Simulation summary

1. intermediate of the gas-phase oxidative addition Rh(MeCp) + PH3 → RhH(MeCp)(PH2), triplet spin state, new bonds formed and old bonds not yet broken: ωB97X-D3(BJ) d(P–H) for the bond broken by the reaction 1.64 Å, Mayer bond order of the reaction's scissile P–H bond 0.58, Rh-P internuclear distance for the bond formed in going from reactants to products 2.26 Å, Rh–P Mayer BO (bond made in the reaction) 0.80, Rh-H internuclear distance for the bond formed in going from reactants to products 1.69 Å, Rh–H Mayer BO (bond made in the reaction) 0.41